Computed values

Compound  System  Theory  Result
gaseous P(CF3)⁻  doublet, anion of: (trifluoromethyl)phosphorus  ωB97X-D3(BJ)  distance between P and C 1.849 Å
gaseous P(CF3)2  name: bis(trifluoromethyl)phosphorus  ωB97X-D3(BJ)  phosphorus–carbon distance (centre to ligand) 1.890 Å; angle C-P-C 97 deg
gaseous PMe2(NHMe)  name: dimethyl(methylamino)phosphine  ωB97X-D3(BJ)  phosphorus–carbon distance (centre to ligand) 1.836 Å; distance between P and N 1.702 Å; angle C-P-C 98 deg; minimum C-P-N angle 101 deg; θ_max(C–P–N) 104 deg